- CaPd4P2 [P4_2/mnm, No. 136]: MACE-MPA-0 (machine-learned potential) formation energy per atom -0.7 eV/atom
- Sc2GeO5 [C2/c]: OFR2 (remark: doubtful: it includes the strain energy of another functional's geometry) formation energy per atom -3.0 eV/atom
- NbNiAl2 [I-4m2, No. 119]: r²SCAN formation energy per atom -0.3 eV/atom
- PtV2Se6 [C2/m, No. 12]: HSE06+D3(BJ) (remark: doubtful: it includes the strain energy of another functional's geometry) formation energy per atom -0.7 eV/atom
- BaSr3CaZn [I4/mmm]: r²SCAN formation energy per atom -0.1 eV/atom
- NbV7B8 [C2, No. 5]: PET-OMat-S (machine-learned potential) formation energy per atom -0.8 eV/atom
- SrSbS2I [P2_1/m, No. 11]: HSE (remark: doubtful: it includes the strain energy of another functional's geometry) formation energy per atom -1.2 eV/atom
- PtAuAl2 [P2_1/c, No. 14]: MS1 (remark: doubtful: it includes the strain energy of another functional's geometry) formation energy per atom -0.8 eV/atom
- NiZnGa [P4_2/mmc, No. 131]: GGA-PBEsol formation energy per atom -0.3 eV/atom
- ZrNbSe3Te [Pm, No. 6]: revTPSS (remark: doubtful: it includes the strain energy of another functional's geometry) formation energy per atom -1.0 eV/atom
- ZrFeNi4 [F-43m]: r2SCAN-L (remark: doubtful: it includes the strain energy of another functional's geometry) formation energy per atom -0.3 eV/atom
- Sc2Fe3RuC2P2 [Cm, No. 8]: vdW-DF2 (remark: doubtful: it includes the strain energy of another functional's geometry) formation energy per atom -0.5 eV/atom
- CaZnIn2N2 [Imma, No. 74]: PET-OMAD-S (machine-learned potential) formation energy per atom -0.1 eV/atom
- Zr2MoSi6 [C222, No. 21]: LDA (remark: doubtful: it includes the strain energy of another functional's geometry) formation energy per atom -0.6 eV/atom
- PtAu [Cmmm, No. 65]: PET-MAD-S 1.6 (machine-learned potential) formation energy per atom 0.0 eV/atom
- Hf2ZrN [Pnna, No. 52]: PET-MAD-S 1.6 (machine-learned potential) formation energy per atom -1.0 eV/atom
- Fr4RbBr5 [Immm, No. 71]: PET-MAD-S 1.6 (machine-learned potential) (remark: doubtful: it relaxed to a cell whose proportions differ from the given one's by over 8%) formation energy per atom -2.0 eV/atom
- Mg2Zn2CdO5 [Imm2, No. 44]: r2SCAN+D4 (remark: doubtful: it includes the strain energy of another functional's geometry) formation energy per atom -2.1 eV/atom
- MgLiCuSiSTe3 [P1, No. 1]: GGA-PBEsol formation energy per atom -0.5 eV/atom
- Fe3Pd2 [P4/mmm]: GGA-PBEsol formation energy per atom 0.0 eV/atom
- Zr3MoV2Si3 [Amm2]: LDA (remark: doubtful: it includes the strain energy of another functional's geometry) formation energy per atom -0.7 eV/atom
- LiSO3F [C2/m, No. 12], two-dimensional crystal, 1 layer: HSE (remark: doubtful: it includes the strain energy of another functional's geometry) formation energy per atom -1.9 eV/atom
- YGa3Cu4O8 [C2/m, No. 12]: r²SCAN formation energy per atom -1.7 eV/atom
- Zr3TaSe8 [C2/m]: HSE06+D3(BJ) (remark: doubtful: it includes the strain energy of another functional's geometry) formation energy per atom -1.3 eV/atom
- Ca2Ti2SO5 [Fmm2, No. 42]: r2SCAN+D3(BJ) (remark: doubtful: it includes the strain energy of another functional's geometry) formation energy per atom -3.2 eV/atom
- HfMn2Pt9 [P4/mmm]: GGA-PBEsol formation energy per atom -0.6 eV/atom
- HfNbS2Te2 [P2/m]: GGA-PBEsol (remark: doubtful: it includes the strain energy of another functional's geometry) formation energy per atom -1.0 eV/atom
- TaPd8 [I4/mmm]: GGA-PBEsol formation energy per atom -0.3 eV/atom
- Pd5O8 [F-43m, No. 216]: LDA (remark: doubtful: it includes the strain energy of another functional's geometry) formation energy per atom -0.6 eV/atom
- Mg3SbAs5 [Cc, No. 9]: SOGGA (remark: doubtful: it includes the strain energy of another functional's geometry) formation energy per atom -0.2 eV/atom
- CoNi2 [I4_1/amd, No. 141]: GGA-PBEsol formation energy per atom 0.0 eV/atom
- Mn2Pt2Ni7 [C2/m, No. 12]: r²SCAN formation energy per atom -0.1 eV/atom